We ran HSEsol on Mg2Si (No. 62) and found that its DOS within ~0.4 eV of EF is 0.134 states/eV per atom.
We ran LDA on ReMoTe4 (No. 59) and found that its DOS within ~0.4 eV of EF is 0.396 states/eV per atom.
We ran r²SCAN+SOC on Bi2ZrTi3P2 (No. 187) (at a pressure of 10 GPa) and found that its DOS within ~0.4 eV of EF is 0.449 states/eV per atom.
We ran rev-vdW-DF2 on InSb4Te7 (No. 164) (-1.6% biaxial strain parallel to (0001)) and found that its DOS within ~0.4 eV of EF is 0.269 states/eV per atom, its total energy per atom referenced to zero strain is 2.734 meV atom⁻¹ and its half-trace of the in-plane stress tensor (compression negative) is -0.974 GPa.
When TiCoPtZn (I-4m2) is calculated with PBEsol+SOC, the DOS within ~0.4 eV of EF is 0.568 states/eV per atom, the maximum site-projected spin moment is 1.105 Bohr magnetons and the maximum absolute site-resolved orbital moment m_orb is 0.026 Bohr magnetons.
We ran r2SCAN on Ba6Cr3O14 (P3) and found that its DOS within ~0.4 eV of EF is 0.326 states/eV per atom, its spin polarisation near the Fermi level is 98.96 % and its maximum site-projected spin moment is 1.246 Bohr magnetons.
When MoMg3N3 (No. 63) (-0.8% biaxial strain parallel to (001)) is calculated with r²SCAN-L, the DOS within ~0.4 eV of EF is 0.098 states/eV per atom, the total energy per atom referenced to zero strain is 1.655 meV atom⁻¹ and the half-trace of the in-plane stress tensor (compression negative) is -2.666 GPa.
We ran PBEsol on NiMnBa2As2N (No. 1) (spin spiral, turn angle 120°) and found that its DOS within ~0.4 eV of EF is 0.520 states/eV per atom, its maximum site-projected spin moment is 1.131 Bohr magnetons and its ΔE vs. the calculation with initially parallel spins is 29.52 meV per Mn atom.
When CaAs (No. 189) (+1% [0001] uniaxial strain, lateral dimensions fixed) is calculated with vdW-DF-C09, the DOS within ~0.4 eV of EF is 0.132 states/eV per atom.
We ran PBEsol+SOC on CrMg2N3 (No. 15) and found that its DOS within ~0.4 eV of EF is 0.265 states/eV per atom, its maximum site-projected spin moment is 1.093 Bohr magnetons and its maximum absolute site-resolved orbital moment m_orb is 0.018 Bohr magnetons.
When Ti6PdSn (P-3) is calculated with HSEsol, the DOS within ~0.4 eV of EF is 0.665 states/eV per atom.
We ran HSE06 on Rh2CoFe5 (No. 139) and found that its DOS within ~0.4 eV of EF is 0.186 states/eV per atom, its spin polarisation near the Fermi level is 3.62 % and its maximum site-projected spin moment is 3.364 Bohr magnetons.
We ran r2SCAN on Sc3Hf2ZrRu3Ir3 (Imm2) (-2.25% biaxial strain in the (010) plane) and found that its DOS within ~0.4 eV of EF is 0.278 states/eV per atom, its total energy per atom referenced to zero strain is 19.06 meV atom⁻¹ and its half-trace of the in-plane stress tensor (compression negative) is -8.480 GPa.
When Co3GaVSe8 (R3m) is calculated with r2SCAN, the DOS within ~0.4 eV of EF is 0.406 states/eV per atom.
We ran r²SCAN+D3(BJ) on ReWS4 (No. 164) and found that its DOS within ~0.4 eV of EF is 0.478 states/eV per atom.
When W2Ru7Co3 (Pm) is calculated with r2SCAN, the DOS within ~0.4 eV of EF is 0.866 states/eV per atom, the spin polarisation near the Fermi level is -8.52 % and the maximum site-projected spin moment is 1.575 Bohr magnetons.
When Au2CuAlTe4 (C2) is calculated with r2SCAN, the DOS within ~0.4 eV of EF is 0.530 states/eV per atom and the E − E(I-42m ordering) is 5.381 meV atom⁻¹.
We ran PBEsol on GaSc3N2 (No. 194) and found that its DOS within ~0.4 eV of EF is 0.335 states/eV per atom.
We ran HSE06 on GaZnRu2 (No. 139) and found that its DOS within ~0.4 eV of EF is 0.699 states/eV per atom.
When NiZr2Si (No. 59) is calculated with vdW-DF2, the DOS within ~0.4 eV of EF is 0.943 states/eV per atom.
We ran LDA on Sn2CrO6 (No. 136) and found that its DOS within ~0.4 eV of EF is 0.257 states/eV per atom, its spin polarisation near the Fermi level is 99.67 % and its maximum site-projected spin moment is 1.932 Bohr magnetons.
When Ag4Pd4La3 (No. 71) is calculated with r2SCAN, the DOS within ~0.4 eV of EF is 0.468 states/eV per atom, the arithmetic mean of the Voigt and Reuss shear moduli is 19.01 GPa, the VRH Young's modulus is 53.17 GPa, the Poisson's ratio (Voigt–Reuss–Hill average) is 0.399, the isotropic aggregate VP is 3.593 km/s and the polycrystalline transverse sound velocity is 1.474 km/s.
When Ba2SrRu3O9 (R-3m) (at 6 GPa) is calculated with OFR2, the DOS within ~0.4 eV of EF is 0.593 states/eV per atom.
We ran rev-vdW-DF2 on ReTe2 (No. 187) and found that its DOS within ~0.4 eV of EF is 0.772 states/eV per atom, its elastic constant C11 is 80.62 GPa, its elastic constant C12 is 83.83 GPa, its elastic constant C13 is 22.08 GPa, its elastic constant C33 is 29.33 GPa and its elastic constant C44 is 17.02 GPa.